DFT results

| Crystal | Space group | System | measured | Theory | Remark | Result |
|---|---|---|---|---|---|---|
| A-lanthanum sesquioxide(11-20) surface | - | 9.8-Å-thick slab | La2O3 (P-3m1): electron affinity = 1.9 eV | DFT (PBEsol) | - | electron affinity χ 1.17 eV |
| ThCr2Si2-type Pd$_{2}$LaAs$_{2}$(100) surface | - | 8.5-Å-thick slab | - | DFT (LDA) | - | E$_{vac}$ − E$_{F}$ 4.15 eV |
| CuBa$_{2}$O$_{3}$(010) surface | Immm, #71 | 4.1-Å-thick slab | - | DFT (PBEsol) | - | DOS near E$_{F}$ (about ±0.2 eV) 0.767 states/eV per atom |
| NiIBr | R3m, #160 | atomically thin sheet, 2-layer stack | - | rev-vdW-DF2 | doubtful | E$_{vac}$ − E$_{F}$ 5.00 eV |
| Sn$_{2}$InAu(110) surface | P4/mmm, #123 | 7.3-Å-thick slab | - | DFT (r2SCAN) | - | E$_{vac}$ − E$_{F}$ 4.22 eV |
| Pt$_{2}$Si$_{3}$(0001) surface | P6$_{3}$/mmc, #194 | 18.1-Å-thick slab | - | DFT (PBEsol) | - | theoretical VBM–CBM gap 0.00 eV |
| ZrHf$_{3}$O$_{8}$ | I-42m, #121 | neutral O interstitial, relative to the pure elements, supercell of 24 atoms | - | MS2 | doubtful: it includes the strain energy of another functional's geometry | E$_{form}$ 2.04 eV |
| Pb$_{2}$SSe(110) surface | P4/mmm, #123 | 9.0-Å-thick slab | - | DFT (LDA) | doubtful: it includes the strain energy of another functional's geometry | surface energy σ 0.40 J/m^2 |